At the DFT-PBEsol level, the band of the antisymmetric stretch of H bonded to two Si (one mode per cell) at the reacting site after the step SiH3* → SiH* + H2(g) (at two bonded surface atoms (Si-SiH3 and Si-H)) on otherwise H-terminated Si(110) (1.3 nm² per periodic cell) (remark: not checked against measurements; the product may have lower forms; rough, from few k-points) shows an IR intensity per cell summed over both in-plane directions of 2200 km/mol.